DFT results

In in I4/mmm
functional: PBEsol+SOC
density of states within about 0.2 eV of the Fermi level: 0.438 states/eV per atom
mean Fermi velocity: 15.19 10⁵ m/s

InScO3 in P63/mmc, at 3 GPa
functional: rev-vdW-DF2
calculated band gap: 2.44 eV

NiBr<sub>2</sub> in P-3m1, starting from the C2/m structure
functional: LDA (VWN)
magnetic moment: 0.67 μB/atom

SrTaP<sub>2</sub>I in Ima2
functional: DFT-PBEsol
volume: 26.2 Å³/atom

hcp La in P6<sub>3</sub>/mmc
functional: PET-OMat-S (machine-learned potential)
elastic constant C44: 7.16 GPa
Poisson's ratio (Hill average): 0.347
longitudinal speed of sound in a polycrystal: 2.263 km/s
transverse speed of sound in a polycrystal: 1.095 km/s
elastic Debye temperature: 109.3 K
experiment: La (double hcp (α), P63/mmc): Debye temperature = 135 K (298 K); La (α, P63/mmc): Poisson's ratio = 0.28 (298 K), longitudinal speed of sound = 2770 m/s, transverse speed of sound = 1540 m/s, or 1.54 km/s

WMoS<sub>4</sub> in R3m, (0001) biaxial strain, ε = +1.2%
functional: PBE+D3(BJ)
volume: 17.6 Å³/atom

TiSn<sub>3</sub>S<sub>7</sub>Se, sheet
functional: DFT-PBEsol
ionization potential: 6.49 eV

GeSiO<sub>4</sub> in P-42<sub>1</sub>m, (001) biaxial strain, ε = +1%
functional: rigid-ion Morse (force field)
energy relative to the unstrained cell: 2.422 meV/atom
mean in-plane stress, positive in tension: 4.276 GPa

MoIr in R-3m, (0001) biaxial strain, ε = +1.5%
functional: DFT-PBEsol
density of states within about 0.2 eV of the Fermi level: 0.797 states/eV per atom
mean Fermi velocity: 6.294 10⁵ m/s
energy relative to the unstrained cell: 13.27 meV/atom
mean in-plane stress, positive in tension: 9.655 GPa

W<sub>3</sub>MoGeSi<sub>7</sub> in Cm, (001) biaxial strain, ε = -1.2%
functional: DFT (r2SCAN)
volume: 13.4 Å³/atom

LiSbO<sub>2</sub> in R-3m
functional: MACE-MPA-0 (machine-learned potential)
remark: without LO-TO splitting
highest zone-center phonon: 378 cm-1

CdSn<sub>2</sub>SSe<sub>2</sub> in P3m1
functional: vdW-DF-cx
bulk modulus: 62 GPa

CsCl-type TiRu
functional: DFT (LDA)
density of states within about 0.2 eV of the Fermi level: 0.279 states/eV per atom

Fe<sub>2</sub>GaP in P2<sub>1</sub>, (001) biaxial strain, ε = +4.5%
functional: DFT (LDA)
magnetic moment: 0.53 μB/atom

W<sub>2</sub>S<sub>3</sub>Se in Pmm2, ε_[001] = -1%, uniaxial
functional: PET-OMAD-S+D3(BJ) (machine-learned potential)
energy relative to the unstrained cell: 1.338 meV/atom
uniaxial stress, positive in tension: -2.418 GPa

MgCu<sub>6</sub>Zn in P4/mmm, (110) biaxial strain, ε = -0.8%
functional: DFT (r2SCAN)
strain normal to the (110) plane: 0.622 %